Simulation summary

rock-salt EuO; r²SCAN; site magnetic moment (max.): 6.65 μB; Js: 2.53 T; absolute DOS spin polarization at EF: 84 %; magnetic energy difference ΔE = E_other − EFM (lowest-energy other order): 43 meV per magnetic atom; vs expt.: ordered moment 6.9 μB (rock salt, for Eu), saturation magnetisation 2.413 T (0 K)